Simulation summary

Ti2VMoC4 in C2/m by r²SCAN -> elastic Debye temperature 911.9 K
orthorhombic RuNiCu in Imm2, no. 44 by r²SCAN -> lattice constant a 2.529 Å, lattice constant b 3.637 Å, lattice constant c 7.800 Å, density 10.34 g/cm³, mean distance to the nearest neighbour 2.529 Å, shortest distance from Ni to its first shell of neighbours 2.529 Å
monoclinic ThSnSe3 in P2_1/m, no. 11 by GGA-PBEsol -> energy of formation -1.2 eV/atom
rhombohedral Au2TeBr6 in R-3, no. 148 by vdW-DF-cx -> lowest optical phonon at the zone centre (negative if imaginary) 28.30 cm⁻¹
indium orthovanadate-V by GGA-PBEsol -> hole mass (harmonic mean over directions) 1.129 m_e
tetragonal Zr3In2Ga in P4/mmm, no. 123, -0.75% uniaxial strain along [100] by GGA-PBEsol -> density of states within about 0.2 eV of the Fermi level 0.726 states/eV per atom, energy relative to the unstrained cell 0.567 meV/atom, uniaxial stress, positive in tension -1.023 GPa
Ga3B3As4Sb2 in P3m1 by r²SCAN+D3(BJ) (remark: doubtful: it includes the strain energy of another functional's geometry) -> energy of formation 0.0 eV/atom
tetragonal Rb2LiAuH6 in I4/mmm, no. 139, -0.5% uniaxial strain along [100] by r²SCAN -> energy relative to the unstrained cell 0.071 meV/atom, uniaxial stress, positive in tension -0.153 GPa
rhombohedral YGaCO in R-3m, no. 166, on the lattice of YAlCO by r²SCAN -> shear modulus (Hill average) 105.4 GPa, Young's modulus (Hill average) 263.2 GPa, elastic constant C11 335.6 GPa, elastic constant C12 87.79 GPa, elastic constant C13 112.3 GPa
tetragonal Ti4AuAl3 in P4/mmm, no. 123 by HISS+SOC -> density of states within about 0.2 eV of the Fermi level 0.575 states/eV per atom
cubic plutonium selenide in Pm-3m, no. 221 by BLYP -> net moment 3.0 μB/atom
Al3B2As5 in Imm2, on the lattice of Ga3B2As5 by MS0 -> mean electron mass 0.33 m_e